Calculations on GeF₂ (Pnma) with r2SCAN yield a net moment of 0.0 μB/atom.

With r2SCAN, we obtain for Li₆CuSi₂ (P3m1) a net moment of 0.0 μB/atom.

With PBEsol, we obtain for HfAg2 (I4/mmm) a net moment of 0.0 μB/atom.

Calculations on LiAuIn4 (I4/mcm) with r2SCAN yield a net moment of 0.0 μB/atom.